Q: What does PBE+D3(BJ) give for Nb2PAsS6 [Cm] (on the lattice of V2PAsS6)?
A: The mean distance to the closest neighbouring atom is 2.242 Å and the average distance from the Nb site to its 6 nearest neighbors is 2.510 Å.

Q: What does PBE give for cobalt aluminide [Pmm2] (uniaxial strain ∥ [001]: -2.25%, transverse dimensions constant)?
A: The mean distance to the closest neighbouring atom is 2.401 Å, the d<sub>min</sub>(Al–first shell) is 2.357 Å and the distance from aluminum to the furthest atom in its first coordination sphere is 3.064 Å.

Task: estimate the PBE+D3(BJ) result for Ga<sub>2</sub>SeS [P-6m2] (-1.5% biaxial strain parallel to (0001), zero out-of-plane strain).
Answer: mean distance to the closest neighbouring atom 2.392 Å, d<sub>min</sub>(S–first shell) 2.351 Å and distance from sulfur to the furthest atom in its first coordination sphere 2.351 Å

Q: What does PBEsol give for platinum silicide [P2<sub>1</sub>3] (lattice parameters set to CoSi values)?
A: The mean distance to the closest neighbouring atom is 2.256 Å and the average distance from the Pt site to its 13 nearest neighbors is 2.530 Å.

Task: estimate the PBE+D3(BJ) result for K<sub>4</sub>SrSe<sub>2</sub>F<sub>2</sub> [P4/mmm] (uniaxial strain ∥ [001]: +2.4%, transverse dimensions constant).
Answer: mean distance to the closest neighbouring atom 2.766 Å, d<sub>min</sub>(K–first shell) 2.518 Å and distance from potassium to the furthest atom in its first coordination sphere 2.518 Å

Task: estimate the rev-vdW-DF2 result for 1T-iron(II) chloride (lattice parameters set to FeBr<sub>2</sub> values).
Answer: mean distance to the closest neighbouring atom 2.505 Å and average distance from the Cl site to its 3 nearest neighbors 2.505 Å

Q: What does PBE give for MgZn<sub>3</sub>O<sub>4</sub> [P3m1] (+2.4% biaxial strain parallel to (0001), zero out-of-plane strain)?
A: The mean distance to the closest neighbouring atom is 2.032 Å, the d<sub>min</sub>(Mg–first shell) is 2.023 Å and the distance from magnesium to the furthest atom in its first coordination sphere is 2.028 Å.

Q: What does PBEsol give for Pt2Ni2SiGe3 [Pm] (+1.12% shear strain between [001] and [010])?
A: The mean distance to the closest neighbouring atom is 2.376 Å, the d<sub>min</sub>(Ni–first shell) is 2.336 Å and the distance from nickel to the furthest atom in its first coordination sphere is 3.029 Å.

Task: estimate the PBEsol result for Cs<sub>6</sub>ZnSnSe<sub>6</sub> [Cm] (lattice parameters set to Cs<sub>6</sub>ZnSnS<sub>6</sub> values).
Answer: mean distance to the closest neighbouring atom 2.839 Å and mean first-shell distance ⟨R⟩ for the Se site 2.498 Å

Task: estimate the PBEsol result for LaPd<sub>2</sub>P<sub>2</sub> [I4/mmm] (+3.6% biaxial strain parallel to (001), zero out-of-plane strain).
Answer: mean distance to the closest neighbouring atom 2.586 Å, d<sub>min</sub>(Pd–first shell) 2.523 Å and distance from palladium to the furthest atom in its first coordination sphere 2.523 Å

Task: estimate the PBE+D3(BJ) result for PbSnAs2 [R3m] (+1.6% biaxial strain in the (0001) plane, other dimensions held).
Answer: mean distance to the closest neighbouring atom 2.683 Å, d<sub>min</sub>(Sn–first shell) 2.607 Å and distance from tin to the furthest atom in its first coordination sphere 2.712 Å

Task: estimate the PBE result for a sheet of GeBiSbTe4 (+2% biaxial strain in its plane).
Answer: mean distance to the closest neighbouring atom 3.031 Å, distance between the outermost atomic planes 11.05 Å, d<sub>min</sub>(Sb–first shell) 3.044 Å and distance from antimony to the furthest atom in its first coordination sphere 3.214 Å